First-principles data

low-density non-crystalline InGaZnO4 (mass density 5.53 g/cm³), Ga atom (bonded to 4 O; 2.89 Å from the defect) at interstitial H (charge -1; as H on metal; nearest metals Ga at 1.7 Å, Ga at 2.0 Å, Zn at 2.9 Å, Ga at 2.9 Å and Ga at 3.4 Å) | HSE06 on r²SCAN geometries (remark: such values missed their lab check; a learned potential made the glass; usually not the lowest form at this charge; includes a lasting rearrangement of the glass) | ⁷¹Ga quadrupolar coupling constant C_Q -9.6 MHz